DFT results

[r2SCAN+rVV10] bare CoSi2(111), ending in a Si-Co-Si trilayer, surface Si atom (bonded to 3 Co and 3 Si, and to C of the adsorbate; 0.1 Å below the adsorbate-free surface's top heavy atom; one of 2 alike) beside intact adsorbed hexafluorobutadiene, coverage 0.91 per nm² (remark: at best metastable, as a reacted form is lower): shortest bond length Si-Co = 2.29 Å, longest bond length Si-Co = 2.31 Å, shortest bond length Si-Si = 2.54 Å, longest bond length Si-Si = 2.58 Å, bond length Si-C (to the adsorbate) = 1.99 Å
[PBEsol] m-phase HfO2 (P21/c) containing gadolinium at 3.12% and niobium at 3.12% of all cations, stress-free, one quasi-random Hf30GdNbO64 cell (remark: not checked against measurements): shortest edge of the pseudocubic cell = 5.104 Å, middle edge of the pseudocubic cell = 5.185 Å, longest edge of the pseudocubic cell = 5.274 Å